Calculated properties

| compound | space group | functional | direction-averaged hole mass [mₑ] |
|---|---|---|---|
| Rb4TeO5 | P-1, no. 2 | r2SCAN, averaged at 300 K, over all directions | 7.14 |